Computed values

1. ordered Mg0.8Cd0.2Te (P3m1): G0W0 with spin-orbit coupling calculated VBM–CBM gap 2.74 eV
2. Ga2InS4 (Imm2), (0 1 1) facet: r2SCAN+rVV10 surface energy per unit area 0.53 J/m²
3. LiO6RuTe (P-31c): r2SCAN largest atom-resolved magnetic moment 1.50 μ_B, μ0M 0.00 T, E(lowest non-FM order) − E(FM) -45 meV per magnetic atom
4. Bi2Ca3Pd15 (P-6m2): r2SCAN modulus of rigidity 37 GPa, modulus of elasticity 100 GPa
5. Nb5O30V7 (Pm), (1 0 0) facet: r2SCAN+rVV10 (remark: a learned potential puts a cut that couldn't be used 0.18 J/m² lower) electron affinity (semilocal DFT) 7.24 eV, semilocal ionization energy 9.05 eV
6. Er2Se2Te (Immm): derived from HSE06, and from the study of doping limits (r2SCAN+rVV10, against HSE06's band edges) energy span from the hole-doping limit to the electron-doping limit 2.20 eV
7. GaN24Ti12Zn10 (P1): r2SCAN (remark: the magnetic order is undecided) net magnetic moment μ 0.02 μB per atom
8. Y3Zr3CoSn2 (P-62m): r2SCAN modulus of rigidity 43 GPa, modulus of elasticity 109 GPa